DFT results

crystal	space group	method	remark	energy of formation [eV per atom]	observed
lithium zirconium oxide (Li2ZrO3)	Cmmm	DFT-PBEsol	-	-2.82	Li2ZrO3 (C2/c): formation enthalpy -1760.2 kJ/mol (298.15 K)
MgLu2N	P63/mmc	DFT-HSE06	doubtful: it includes the strain energy of another functional's geometry	-0.85	-
tin cobalt germanide (SnCo3Ge2)	P6/mmm	r2SCAN+rVV10	doubtful: it includes the strain energy of another functional's geometry	-0.12	-
La-Co-In compound LaCoIn5	P4/mmm	PET-OMat-S (machine-learned potential)	-	-0.30	-
CaMn2NP	Cmcm	mBEEF	doubtful: it includes the strain energy of another functional's geometry	-0.66	-
sodium palladium hydride (Na2PdH6)	Fm-3m	DFT-PBEsol	-	-0.24	-
K2GeClBr3	Immm	AM05	-	-1.31	-
beryllium zinc selenide (Be2Zn3Se5)	R3m	PET-MAD-S 1.6 (machine-learned potential)	-	-0.86	-
Sr-Mg-Zn compound SrMg2Zn2	I4/mmm	DFT-HSE06	doubtful: it includes the strain energy of another functional's geometry	-0.15	-
HfNbSe2Te2	P-3m1	DFT (LDA)	-	-0.77	-
Sc-Ir-Cu compound Sc3Ir2Cu	Cmmm	DFT-PBEsol	-	-0.78	-
Fr2TlInBr6	Fm-3m	DFT-r2SCAN	-	-1.56	-
LiTaIrIn	F-43m	DFT (LDA)	-	-0.44	-
Ag2HgGeTe2Se2	C2	DFT-PBEsol	-	-0.11	-
NbRu3Co2	P-6m2	SevenNet-0 (machine-learned potential)	-	0.10	-
L12 Pt3Pd	-	BEEF-vdW	-	-0.02	-